Computed values

| formula | system | functional | remark | IP [eV] |
|---|---|---|---|---|
| TlTeCl | sheet | PBE0@PBE | - | 7.40 |
| NaBiCl₄ | freestanding sheet, +4% biaxial strain in its plane | HSE06@PBE | - | 8.11 |
| CdO | freestanding sheet, on the lattice of SnO | HSE | - | 6.18 |
| GeP | freestanding sheet, -1.2% biaxial strain in its plane | HSE06@PBE | - | 5.88 |
| HfZrSnS₆ | freestanding sheet, +2.4% biaxial strain in its plane | r²SCAN | - | 7.15 |
| MgHgCl4 | sheet | MS2 | - | 7.79 |
| Ge₂SiP₃ | freestanding sheet, +3% biaxial strain in its plane | HSE06@PBE | - | 6.00 |
| MoSSe | freestanding sheet | r²SCAN | doubtful | 6.23 |
| GeSnS₂Se₂ | freestanding sheet, +1.2% biaxial strain in its plane | PBE+D3(BJ) | - | 5.91 |
| TiSTe | sheet, +3% biaxial strain in its plane | PBE+SOC | doubtful | 4.97 |
| GeAsSe | freestanding sheet, +3% biaxial strain in its plane | GGA-PBEsol | - | 5.70 |
| In₃Ga₃Se₂STe₃ | freestanding sheet | r²SCAN | doubtful | 5.13 |
| BAs | freestanding sheet | HSEsol | - | 5.23 |
| WSeTe | freestanding sheet, +1% uniaxial strain along a shortest lattice vector | HSE06@PBE | - | 4.95 |
| GeSb₂Se₂Te₂ | freestanding sheet | GGA-PBEsol | doubtful | 5.64 |
| GeCrTe₃ | freestanding sheet, +1.6% biaxial strain in its plane | rSCAN | - | 5.32 |